Computed values

compound; symmetry; case; method; result; experiment
PbSnTe₂; -; thin (110)-oriented layer, ~10 Å slab cut parallel to the {100} planes of the cubic parent structure; PBEsol; "lattice constant a 6.366 Å; lattice constant b 6.369 Å; mean distance to the closest neighbouring atom 3.088 Å; thickness excluding van der Waals radii 6.343 Å"; -
NiO₂; -; atomically thin sheet, biaxially strained in-plane by -1.5%; PBEsol; "lattice constant a 2.744 Å; thickness excluding van der Waals radii 1.911 Å"; -
CrMn₂GaN; Pmm2; -; LDA; "lattice constant a 3.696 Å; lattice constant b 3.715 Å; cell length c 7.435 Å"; -
PbSrHfTiO₆; Pmm2; substitutional nickel impurity at the hafnium site (Ni_Hf), substitution level 1/4; PBEsol; "lattice constant a 5.596 Å; lattice constant b 5.639 Å; cell length c 4.006 Å; mean dopant-site bond length (CN = 6) 1.898 Å; relative change in volume per atom -3.892 %"; -
AgGaSeTe; Cc; -; PBEsol; "lattice constant a 8.616 Å; lattice constant b 8.615 Å; cell length c 7.163 Å; D_calc 5.905 g/cc; mean distance to the closest neighbouring atom 2.533 Å; conventional unit cell angle β 125.6 degrees"; -
ordered AlP₀.₇₅As₀.₂₅; I4̄2m; substitutional carbon impurity at the arsenic site (C_As), (001)-oriented, in-plane biaxial strain of -0.5%, 1 of 4 sites doped; PBEsol; "lattice constant a 5.495 Å; cell length c 10.80 Å; mean dopant-site bond length (CN = 4) 2.006 Å; relative change in volume per atom -2.622 %"; -
Ti₂Nb₂CN₃; I4/mmm; substitutional phosphorus impurity at the nitrogen site (P_N) (next to 2 Nb and 4 Ti), substitution level 1/12; LDA; "lattice constant a 4.343 Å; cell length c 8.698 Å; mean dopant-site bond length (CN = 6) 2.343 Å; relative change in volume per atom 3.300 %"; -
H2ZnSiO4; Pm; Al substituting for Si, 1 in 4; PBEsol; "lattice constant a 4.319 Å; lattice constant b 2.825 Å; cell length c 4.877 Å; mean dopant-site bond length (CN = 6) 1.927 Å; relative change in volume per atom 0.630 %"; -
NiHg₂CdPb₂; R3̄m; -; PBEsol; "lattice constant a 4.630 Å; cell length c 23.32 Å; D_calc 11.35 g/cc; mean distance to the closest neighbouring atom 2.694 Å; shortest interatomic distance d_min 2.573 Å"; -
MnAl; Pm3̄m; substitutional copper impurity at the aluminum site (Cu_Al), substitution level 1/16; PBEsol; "lattice constant a 2.913 Å; mean dopant-site bond length (CN = 8) 2.511 Å; relative change in volume per atom -0.048 %"; -
α-Th; -; -; r2SCAN; "lattice constant a 5.041 Å; D_calc 12.03 g/cc; mean distance to the closest neighbouring atom 3.564 Å; mean separation ⟨d⟩ between thorium and its 12 closest neighbors 3.564 Å"; a = 5.084 Å (fcc, first of two samples), density 11.7 g/cm³ (fcc (α))
ordered In₀.₅Al₀.₅As₀.₅Sb₀.₅; Pmm2; substitutional germanium impurity at the arsenic site (Ge_As), doped with 12.5% germanium; PBEsol; "lattice constant a 4.284 Å; lattice constant b 4.337 Å; cell length c 6.137 Å; mean dopant-site bond length (CN = 4) 2.548 Å; relative change in volume per atom 0.034 %"; -
ordered In₀.₅Al₀.₅P₀.₅Sb₀.₅; R3m; -; PBEsol; "lattice constant a 4.212 Å; cell length c 21.09 Å"; -
AlGaN2; P3m1; Zn substituting for Ga, 1 in 9; r2SCAN; "lattice constant a 3.142 Å; cell length c 5.122 Å; mean dopant-site bond length (CN = 4) 2.005 Å; relative change in volume per atom 0.289 %"; -
ordered HfS₀.₅Se₀.₅Te; Cm; substitutional arsenic impurity at the sulfur site (As_S), substitution level 1/6; PBE+D3(BJ); "lattice constant a 14.19 Å; lattice constant b 3.739 Å; cell length c 6.540 Å; mean dopant-site bond length (CN = 3) 2.630 Å; relative change in volume per atom -0.265 %"; -
Ni₂B; I4/mcm; substitutional nitrogen impurity at the boron site (N_B), substitution level 1/8; r2SCAN; "lattice constant a 4.905 Å; cell length c 4.280 Å; mean dopant-site bond length (CN = 10) 2.153 Å; relative change in volume per atom 0.619 %"; -
TiNbSe2Te2; Pm; -; PBE+D3(BJ); "lattice constant a 6.157 Å; lattice constant b 3.558 Å; cell length c 6.318 Å"; -
C15 LuFe₂; -; substitutional manganese impurity at the iron site (Mn_Fe), substitution level 1/16; PBE; "lattice constant a 7.131 Å; mean dopant-site bond length (CN = 6) 2.503 Å; relative change in volume per atom -0.367 %"; -
MgZn₅Te₆; P1; substitutional arsenic impurity at the tellurium site (As_Te) (site 6 of 6), substitution level 1/12; PBEsol; "lattice constant a 4.231 Å; lattice constant b 7.099 Å; cell length c 11.47 Å; mean dopant-site bond length (CN = 4) 2.471 Å; relative change in volume per atom -2.055 %"; -
Pd; Fm3̄m; -; PBEsol; "lattice constant a 3.875 Å; D_calc 12.15 g/cc; mean distance to the closest neighbouring atom 2.740 Å; shortest interatomic distance d_min 2.740 Å"; a = 3.89 Å (fcc), density 12.02 g/cm³ (at STP)
ordered Ta₀.₅Nb₀.₅C; C2/m; -; PBE; "lattice constant a 10.51 Å; lattice constant b 3.166 Å; cell length c 8.943 Å; D_calc 11.03 g/cc; mean distance to the closest neighbouring atom 2.224 Å; conventional unit cell angle β 115.2 degrees"; -
Fe3Co4Ni5; Pmmm; Ga substituting for Ni (site 3 of 3), 20% Ga; PBE; "lattice constant a 3.467 Å; lattice constant b 3.643 Å; cell length c 10.77 Å; mean dopant-site bond length (CN = 12) 2.561 Å; relative change in volume per atom 2.000 %"; -
ordered W₀.₆Mo₀.₄; Fmmm; -; PBEsol; "lattice constant a 3.145 Å; lattice constant b 4.460 Å; cell length c 22.21 Å; D_calc 15.85 g/cc; mean distance to the closest neighbouring atom 2.716 Å; shortest interatomic distance d_min 2.709 Å"; -
AlYO₃; P3m1; -; PBE; "lattice constant a 3.328 Å; cell length c 6.612 Å"; -